compound	theory	spacing [Å]
Cu(111) on MgTiO3(0001) (ilmenite structure)	r2SCAN+rVV10	2.28